Simulation summary

With transition-state theory on r2SCAN+rVV10, we obtain for the reaction Si-CH3 + CH3OH → Si-OCH3 + CH4 of one molecule with one Si-CH3 bond in low-k organosilicate glass (SiCOH) with a 2:3 CH3:Si ratio (Si27C18O45H54 supercell) (1.83 Å bond selected for a low-energy activated complex, first shell of 3 O and 1 C for the attacked Si, 3 H and 1 Si for the leaving C, Si–C–neighbor angles 111°, 111°, 111°) (remark: not checked against measurements; the glass is a bond-switching model; no tunnelling or back reaction) a log10 of the prefactor in s⁻¹ (including the zero-point term, 25 °C) of 13.4, a log10 of the rate constant in s⁻¹ (once the molecule is beside the bond, 400 °C) of -2.8, a log10 of the rate per bond in s⁻¹ (in equilibrium with the gas at 1 bar, 400 °C) of -7.2, a log10 of the prefactor in s⁻¹ (including the zero-point term, 400 °C) of 12.3, a log10 of the rate constant in s⁻¹ (once the molecule is beside the bond, 900 °C) of 3.3 and a log10 of the rate per bond in s⁻¹ (in equilibrium with the gas at 1 bar, 900 °C) of -2.4. Calculations on the reaction P=O + H2O → P(OH)-OH of one molecule with one P=O bond in phosphosilicate glass (PSG) with P:Si = 1:8 (Si32P4O74 model) (at one representative 1.45 Å bond, attacked P with P–O bond lengths of 1.45, 1.57, 1.57 and 1.58 Å, double-bonded O bound to 1 P) with r2SCAN+rVV10 (remark: this method missed its lab check on reaction energies; the glass is a bond-switching model) yield a reaction energy (from the free gas and the empty glass, negative if favourable) of 0.35 eV. With rev-vdW-DF2, we obtain for the band of the Mo-F stretch of F bonded to Mo (mixed with the bend of OH bonded to two Al; the higher in wavenumber of 2 such; one mode per cell) at the reacting site after the step O-H* + MoF6 → O-MoF5* + HF on hydroxylated α-Al2O3(0001), with 15.3 bridging OH per nm² (1.4 nm² cell) (remark: such values missed their lab check in r2SCAN+rVV10; the product may have lower forms) a harmonic wavenumber of 652 cm-1. With r2SCAN with semicore states, we obtain for an In atom (bonded to 6 O at 2.10 to 2.25 Å) in amorphous InGaZnO_x (In/Ga/Zn molar ratio 2/2/1) (no defects, quench #8) (remark: such values missed their lab check, which had only other elements; a learned potential made the glass) a quadrupole coupling C_Q of ¹¹⁵In of 144 MHz. Calculations on a surface Ru atom (bonded to 6 Al and 4 Ru, and to P of the adsorbate; level with the adsorbate-free surface's top heavy atom; one of 2 alike) beside reacted PCl3 (split into P (on Al and Ru) and 3 × Cl (on Al and Ru)) on bare RuAl(110) (coverage 1.00 per nm²) with r2SCAN+rVV10 (remark: other products may be lower) yield a shortest bond length Ru-Al of 2.56 Å, a longest bond length Ru-Al of 2.64 Å, a shortest bond length Ru-Ru of 2.87 Å, a longest bond length Ru-Ru of 3.10 Å and a bond length Ru-P (to the adsorbate) of 2.20 Å. Calculations on gaseous Mo(OH)4 (name: tetrahydroxomolybdenum) with ωB97X-D3(BJ) yield a shortest Mo-O distance (center to ligand) of 1.885 Å, a longest Mo-O distance (center to ligand) of 1.936 Å, a smallest O-Mo-O angle of 93 degrees and a largest O-Mo-O angle of 119 degrees. Calculations on Si-site vanadium in 4H-carborundum in P63mc, hexagonal (Si(k) site, total magnetization 0 μ_B (q = +1) and 1 μ_B (q = 0)) with HISS + one-dimensional multiphonon theory with HSE06 coupling (remark: such values missed their lab check badly, and real capture can be far faster) yield a direct multiphonon capture cross-section at 300 K (hole capture at charge 0) of 3.5e-18 cm². Calculations on a C atom (bonded to 2 H and 2 C, and to Mo of the surface) of intact adsorbed butanal on bare Mo(110) (coverage 0.89 per nm²) with RPBE ΔSCF on r2SCAN+rVV10 geometries (remark: not checked against measurements) yield a core-level C 1s binding-energy shift (relative to C bonded to 2 H and 2 C in gaseous butanal, 1.50 and 1.52 Å from its heavy neighbours, after adding the adsorbate-free surface's work function) of -1.53 eV. With r2SCAN+rVV10, we obtain for a Ru atom (bonded to 4 O, and to 2 O of the surface) of intact adsorbed RuO4 on bare amorphous InGaZnO4 (coverage 0.86 per nm²) (remark: one small patch, and a learned potential made the glass) a shortest bond length Ru-O of 1.67 Å, a longest bond length Ru-O of 1.79 Å, a shortest bond length Ru-O (to the surface) of 2.09 Å, a longest bond length Ru-O (to the surface) of 2.42 Å and a height above the adsorbate-free surface's top heavy atom of 0.4 Å. With CCSD(T)//PBE0-D3(BJ), we obtain for the gas-phase reaction NbH3Cp2 → NbHCp2 + H2 (remark: not checked against measurements) a reaction enthalpy at 298 K of 99.0 kJ/mol. Calculations on the transition state of the gas-phase reaction Ru(C2H5)Cp(CO)2 + HOSiH2OSiH2OH → Ru(OSiH2OSiH2OH)Cp(CO)2 + C2H6 (singlet path, step 2 of 2; second reactant: a molecular model of a pair of neighbouring silanols; surface modeled: silica) with ωB97X-D3(BJ) yield a H-C distance (bond that the reaction forms) of 1.12 Å and a H-C Mayer bond order (bond that the reaction forms) of 0.82. Calculations on an N vacancy (charge +1; 5.9 Å into the GaN from the interface at the N face (000-1) of GaN; nearest its centre are Ga at 1.9 Å, Ga at 2.0 Å and Ga at 2.0 Å) in a stack of SiO2 on the polar faces of GaN with PBEsol on HSE06 geometries (remark: atoms' shifts narrowly missed their lab check; one small model of the interface) yield an initial-state N 1s binding-energy shift caused by the defect (mean over 7 atoms 3.2 Å from the defect's centre) of 0.48 eV and an initial-state Ga 2p binding-energy shift caused by the defect (one atom 3.3 Å from the defect's centre) of 0.34 eV. Calculations on H(i) in m-hafnium(IV) oxide (charge state +1) with r²SCAN yield a distance from H to O (the nearest O) of 0.98 Å, a stretching force constant between H and O (the nearest O) of 40.7 eV/Å², a distance from H to O (the 2nd nearest O) of 1.90 Å, a stretching force constant between H and O (the 2nd nearest O) of -0.9 eV/Å², a distance from H to O (the 3rd nearest O) of 2.28 Å and a stretching force constant between H and O (the 3rd nearest O) of -0.5 eV/Å². Calculations on Ni substituting for Al at the asymmetric 52.2° grain boundary (3 -4 0)/(2 -11 10) (Σ75) in CsCl-type NiAl (lowest arrangement found, 1.63 antisite atoms per nm²) with PBEsol + Landauer transport (remark: the same calculation in r2SCAN missed its lab check on pure metals' clean boundaries; may depend on the cell's size; may not be converged) yield a specific resistance of 0.709 fΩ m², a mean electron reflection probability (incident from the (3 -4 0) grain) of 42.1 %, a mean electron reflection probability (incident from the (2 -11 10) grain) of 42.5 % and a Landauer conductance per area of 0.5965 ×10¹⁵ S/m². Calculations on the reaction O-HfI3* + H2S → O-HfI2(SH)* + HI (co-reactant's ligand exchange; following O-H* + HfI4 → O-HfI3* + HI; the grafted Hf is bonded to one O and one OH of the surface) on α-cristobalite SiO2(101) with 4.9 Q3 silanols (single Si-OH) per nm² (slab model with a 1.63 nm² lateral cell) with transition-state theory on rev-vdW-DF2//r2SCAN+rVV10 (remark: r2SCAN+rVV10 missed its lab check on barriers; the products lie above the transition state) yield a log10 of the rate constant of crossing the barrier in s⁻¹ (from the adsorbed state, 300 °C) of 4.0 and a log10 of the rate constant of crossing the barrier in s⁻¹ (from the adsorbed state, 400 °C) of 5.1. Calculations on gaseous Mo(cod)⁺ (quartet, cation of: (1,5-cyclooctadiene)molybdenum) with ωB97X-D3(BJ) (remark: a ground state's spin is unsure) yield a shortest Mo-C distance (center to ligand) of 2.090 Å and a longest Mo-C distance (center to ligand) of 2.369 Å. Calculations on the reaction [C2H3O2]* + Ru(EtCp)(NC4H4) → EtCp* + [C2H3O2]Ru(NC4H4) (Ru(EtCp)(NC4H4) = (ethylcyclopentadienyl)(pyrrolyl)ruthenium) at a full inhibitor layer of acetic acid (bound by AcOH + NH2* → C2H3O2* + NH3; 4.3 per nm²), less one molecule per cell, on a-Si3N4 with an areal density of 4.3 per nm² for NH2 and 4.3 per nm² for NH (1.16 nm² supercell, gas pressure 10 Pa) with transition-state theory on rev-vdW-DF2//r2SCAN+rVV10 (remark: not checked against measurements; from a constrained structure, not a true saddle; its edge-sharing tetrahedra may be unusually reactive; one patch of a glass that a learned potential made; the slab has a lower form; with estimated vibrations) yield a log10 of the rate constant of the reaction from the adsorbed state in s⁻¹ (250 °C) of -37.6. Calculations on the gas-phase reaction BiH2Br → BiH2 + Br with a collision-limit estimate on ωB97M(2)//PBE0-D3(BJ) (remark: not checked against measurements) yield a log10 of an upper bound on the high-pressure rate constant in s⁻¹ (200 °C) of -11.6, a log10 of an upper bound on the high-pressure rate constant in s⁻¹ (300 °C) of -6.8 and a log10 of an upper bound on the high-pressure rate constant in s⁻¹ (400 °C) of -3.5. Calculations on w-GaN:Sc with Sc at 33.3% of cation sites (film orientation (0001), -3% biaxial strain, Ga32Sc16N48 simulation cell, one quasi-random structure) with r2SCAN+rVV10 (remark: not checked against measurements) yield a static permittivity perpendicular to c (at fixed strain) of 10.23 and a static permittivity along c (at fixed strain) of 11.70. Calculations on Br atom loss from gaseous SeHBr to form SeH with ωB97M-V//ωB97X-D3(BJ) (remark: not checked against measurements) yield a bond dissociation energy at 0 K of 1.99 eV. Calculations on the gas-phase ion-pair formation e⁻ + SiH3CH2SiH2Me → SiH3CH2SiHCH3⁺ (rearranged) + H⁻ + e⁻ (parent molecule: 1,3-disilabutane) with ωB97M-V//ωB97X-D3(BJ) (remark: not checked against measurements) yield a thermochemical threshold energy at 0 K of 9.33 eV. With transition-state theory on r2SCAN+rVV10, we obtain for the reaction Al-N + H2O → Al-OH + H-N of one molecule with one Al-N bond in Al3O3N in the amorphous state (one typical bond, r(Al–N) = 1.82 Å, CN(attacked Al) = 2 O + 2 N, CN(leaving N) = 4 Al, θ at N = 106°, 115°, 127° relative to the bond) (remark: not checked against measurements; a learned potential made the glass; other bonds change too; the search is unsure in glasses with a metal; the attacked bond doesn't fully break; no tunnelling or back reaction) a log10 of the rate per bond in s⁻¹ (in equilibrium with the gas at 1 bar, 400 °C) of -9.1 and a log10 of the rate per bond in s⁻¹ (in equilibrium with the gas at 1 bar, 900 °C) of -3.3. With r2SCAN on HSE06 geometries, we obtain for a N(O)-N(O) pair in β-gallium sesquioxide in C2/m, monoclinic (charge +1, spin 1/2, on the O site with 3 Ga at a mean 1.87 Å and the O site with 3 Ga at a mean 1.87 Å, about C2h symmetry, nucleus: Ga with 5 O at 1.90 to 2.08 Å and 1 N at 2.30 Å, 2.3 Å from the atom with the most spin, mean of 2 alike) (remark: this charge is never the stable one; the isotropic part lacks core polarization; in a test radical the isotropic part was over 25% off the all-electron value) an isotropic ⁶⁹Ga hyperfine coupling a of 72.6 MHz and an axial ⁶⁹Ga hyperfine coupling b (A∥ = a + 2b) of 11.0 MHz. Calculations on the gas-phase reaction BiH2(iPr) → BiH2 + iPr with r2SCAN-D4//PBE0-D3(BJ) (remark: not checked against measurements) yield a bond dissociation enthalpy at 298 K of 156.7 kJ/mol. With r2SCAN-D4//ωB97X-D3(BJ), we obtain for gaseous RuO3F⁻ (triplet, anion of: fluorotrioxoruthenium) (remark: the singlet is spin-contaminated, so the true gap is probably about twice this) an electronic energy of the singlet relative to the triplet of 0.26 eV. Calculations on the gas-phase reaction Al(CH3CH(CH2)CH3)2(MeCp) → Al(CH3CH(CH2)CH3)2 + MeCp with r2SCAN+rVV10//PBE0-D3(BJ) (remark: not checked against measurements) yield a reaction enthalpy at 298 K of 316.7 kJ/mol. With rev-vdW-DF2, we obtain for the reaction AlH2(Cp)* → AlH(Cp)* + H* on Al-terminated Al3Ti(110) (remark: this method missed its lab check) an activation barrier from the adsorbed reactant of 0.49 eV and an energy of the transition state relative to the gas-phase reactant of -1.76 eV. Calculations on Ni on La's site in hexagonal La2O3 in P-3m1 (with the pure elements as reservoirs) with rev-vdW-DF2 with HSE06 band edges (remark: not checked against measurements) yield a formation energy with Fermi level in mid gap of 7.73 eV and a most stable charge with Fermi level in mid gap of -1 e. With harmonic transition-state theory on r2SCAN+rVV10//rev-vdW-DF2, we obtain for the reaction Al(CH3)2Cl* + CoCl2* → Al(CH3)2Cl2* + CoCl* on the Al/Co-terminated CoAl(110) surface (remark: the same calculation in rev-vdW-DF2 missed its lab check on barriers; a bond is so stretched that an adsorbate may be little more than its pieces; a pose with a barely broken bond is lower; the energy of spin polarization is rev-vdW-DF2's; the program warned about an electronic state; close to its periodic image, so may depend on the cell's size; may be too high, as its change with spin is borrowed; only an estimate, as no saddle converged; the slab's lower magnetic state isn't used) a log10 of the backward rate constant in s⁻¹ (300 °C, per site at unit coverages) of 3.3. With r²SCAN, we obtain for an O atom (bonded to 1 In, 1 Ga and 2 Zn; 3.54 Å from the defect) at interstitial H (charge -1; as a hydroxyl; nearest metals Zn at 2.4 Å, Zn at 2.6 Å, Ga at 2.7 Å, In at 2.8 Å and In at 2.8 Å) in amorphous In-Ga-Zn oxide (In:Ga:Zn = 4:2:3) (remark: not checked against measurements; a learned potential made the glass; metals trap two of the electrons, and in HSE06 such forms are almost never as stable as charge +1; without the cell's charged background, about 0.2 eV higher per unit of positive charge; with the core hole its sign may differ) an initial-state O 1s binding-energy shift (relative to its element's mean in the defect-free film) of 0.04 eV and an initial-state O 1s binding-energy shift (relative to the same atom without the defect) of -0.19 eV. With rev-vdW-DF2, we obtain for an antiparallel bilayer of PtS2 sliding from AbC AcB to AbC BaC stacking (at -2% biaxial strain, sites lettered from the bottom, anions in capitals) (remark: not checked against measurements) a lattice constant (fixed at the lone layer's with this strain) of 3.476 Å, a change in the electrostatic potential step (vacuum above minus below) of -200.4 mV, a switchable 2D polarization (half the magnitude of the change in the vertical dipole per area) of 0.887 pC/m, a 2D elastic constant C11 of one layer of 89.7 N/m and a 2D elastic constant C12 of one layer of 29.0 N/m. With r2SCAN+rVV10, we obtain for O atom adsorbed on the clean Pd(111) surface (surface coverage 0.95 /nm²) a shortest bond from adsorbate O to surface Pd of 1.97 Å.